DFT results

Task: estimate the r2SCAN result for the (001) surface plane of monoclinic C2S in C2/c, no. 15 (8.9-Å-thick slab).
Answer: ionization potential 6.75 eV

Q: What does r2SCAN give for Ru_{Co} (8-fold site) in tetragonal Sc3TaCo4 in P4/mmm, no. 123 (1 out of 16)?
A: The DOS near EF (about ±0.4 eV) is 0.445 states/eV per atom, the electron spin polarization in an energy window around EF is 48.40 %, the net spin magnetic moment per cell is 8.539 μ_B and the maximum atom-resolved spin moment is 1.288 μ_B.

Q: What does vdW-DF give for the (100) surface plane of tetragonal Co2AgCu in I4/mmm, no. 139 (5.3-Å-thick slab)?
A: The magnetic moment per atom is 0.91 μB/atom.

Task: estimate the PBEsol result for the (001) surface of Zr8Si in I4/mmm (4.2 Å film).
Answer: E_vac − EF 3.82 eV

Q: What does r2SCAN give for trigonal TlMnVCl6 in P312, no. 149?
A: The a is 6.393 Å, the unit-cell edge length c is 7.045 Å, the density ρ is 3.483 g cm⁻³, the ⟨dNN⟩ is 2.497 Å and the shortest interatomic distance is 2.397 Å.

Task: estimate the sX-LDA result for the (100) surface plane of orthorhombic Ca2SnS4 in Pbam, no. 55 (17.6-Å-thick slab).
Answer: theoretical minimum direct energy gap 1.297 eV

Q: What does PBEsol give for Fe7Pt3Ni2 in P2/m?
A: The DOS near EF (about ±0.4 eV) is 0.967 states/eV per atom, the electron spin polarization in an energy window around EF is -32.60 % and the maximum atom-resolved spin moment is 2.722 μ_B.

Task: estimate the MACE-MPA-0 (machine-learned potential) result for O substituting for N (next to 6 Hf) in Hf2ZrTiN4 in P3m1 (1 in 16).
Answer: energy of substitution -1.69 eV

Q: What does PBEsol give for Bi2S2Se in Immm?
A: The enthalpy of formation is -0.32 eV/atom.

Task: estimate the HSE06 result for orthorhombic LaTeO in Cmce, no. 64 (remark: doubtful: it includes the strain energy of another functional's geometry).
Answer: enthalpy of formation -2.55 eV/atom

Q: What does HSE12 give for the (010) surface plane of orthorhombic Pt2GeBi in Pbcm, no. 57 (10.9-Å-thick slab) (remark: doubtful: it includes the strain energy of another functional's geometry)?
A: The surface energy per unit area is 0.76 J/m².

Q: What does PBEsol give for In_{Cu} in tetragonal copper bismuthate in I4/mmm, no. 139 (1 out of 5)?
A: The DOS near EF (about ±0.4 eV) is 0.079 states/eV per atom.

Task: estimate the r2SCAN result for Sn_{i}[0] in trigonal NbSnPtS6 in P3m1, no. 156 (calculated in a cell of 36 atoms).
Answer: DOS near EF (about ±0.4 eV) 0.225 states/eV per atom

Q: What does r2SCAN give for H_{i}[0] in tetragonal Sc8Ta in I4/mmm, no. 139 (Ta-rich environment, 27 atoms per supercell)?
A: The defect formation energy is -0.83 eV.

Task: estimate the HSE06 result for the (11-20) surface plane of rhombohedral KRhTe2 in R3m, no. 160 (8.2-Å-thick slab).
Answer: theoretical band gap Eg 0.67 eV

Task: estimate the HSEsol result for a sheet of Pd2GeO6 in C2/m (3 layers).
Answer: theoretical minimum direct energy gap 3.232 eV and harmonic mean of the directional hole effective masses 2.202 m0